- InGaZnO4 (amorphous, surface OH: 6.9 nm⁻²), band of the Ga-O stretch of OH bonded to Ga and In (one mode per cell) at the reacting site after the step O-MoO2Cl* + H2O → O-MoO2(OH)* + HCl (earlier: MoO2Cl2 binds at O-H and loses Cl as HCl), 1.2 nm² supercell: rev-vdW-DF2 (remark: one small patch, and a learned potential made the glass; the product may have lower forms) avg. bond length (stretching bonds) 1.901 angstrom
- ZrSiO4 (I41/amd), interstitial H, charge 0, spin 1/2, about C1 symmetry, nucleus: Zr with 8 O at 2.16 to 2.34 Å and 1 H at 2.53 Å, with the most spin: HSE06 (remark: not checked against measurements; this charge is never the stable one) ⁹¹Zr nuclear quadrupole coupling constant (NQCC) -52.0 MHz, electric field gradient asymmetry parameter 0.47